According to r2SCAN meta-GGA, AuSbO4 (Cc) (at 600 K) has a κph ∥ a of 3.5 W/mK, a κL along b of 3.0 W/mK and a lattice thermal conductivity κl in the c direction of 5.7 W/mK.